Task: estimate the DFT (LDA) result for a neutral Na-on-Li antisite (NaLi) in rhombohedral NaLiNb2O6 in R3 (40-atom cell, from the pure elements).
Answer: energy of formation 0.35 eV

Task: estimate the PW91 result for an As substitutional on P (AsP) in monoclinic Al3PSb2 in Cm (1 in 5).
Answer: calculated largest Eg near the Fermi energy 0.917 eV and calculated occupied-unoccupied gap 0.917 eV

Task: estimate the PET-OMat-S (machine-learned potential) result for a neutral Mo-on-W antisite (MoW) in tetragonal TaWMo in I4mm (27-atom cell, from the pure elements).
Answer: energy of formation -0.07 eV

Q: What does DFT-PBE give for a Hf substitutional on Sc (HfSc) in hexagonal ScRuP in P-62m (11.1% Hf)?
A: The unit cell dimension a is 6.545 Å, the unit cell dimension c is 3.650 Å, the average nearest-neighbor distance at the 11-coordinate dopant site is 2.813 Å and the volume change per atom is 0.029 %.

Q: What does DFT-r2SCAN give for a neutral Mg interstitial in MgZn3O4 in P3m1 (32-atom cell, from the pure elements) (remark: doubtful: the cell, or its vacuum, may be too small for this result)?
A: The energy of formation is 1.90 eV.

Task: estimate the DFT-PBEsol result for HfZrGeSiO8 in I-4.
Answer: E_mix (ref. Zr2GeSiO8 and Hf2GeSiO8, both I-4) 0.349 meV per atom

Q: What does DFT-PBE give for a neutral Sc-on-Ga antisite (ScGa) in monoclinic ScGa2Al3N6 in C2/m (36-atom cell, from the pure elements)?
A: The energy of formation is -3.61 eV.

Task: estimate the DFT-PBEsol result for orthorhombic BeVMn in Ama2.
Answer: D(E) averaged from about 0.4 eV below to about 0.4 eV above EF 0.842 states/eV per atom